Computed values

Ho5PdSb2 (space group Pnma)
functional: r²SCAN+rVV10
site moments without 4f moments (Pd): 0.03 μB

LaTa2Ru3 (space group P4/mmm, tetragonal)
functional: DFT (r2SCAN)
states at the Fermi level: 0.62 per eV per atom